CuH12N2O6Sn in P-1, +3% biaxial strain in the (100) plane, other dimensions held by r2SCAN+D3(BJ) (remark: doubtful) → harmonic mean of the directional hole effective masses 3.248 mₑ